[HSE06 on r2SCAN geometries] ZnO (P63mc) with Tl on 6.25% of the Zn sites (2.6×10²¹ cm⁻³), periodic array of neutral dopants, at the undoped r2SCAN lattice, no spin-orbit coupling (remark: not checked against measurements; unreliable, as the coarse k-mesh may polarize the carriers falsely; its carriers are neither clearly free nor bound): spin splitting of the valence band edge (minority minus majority) = 0.048 eV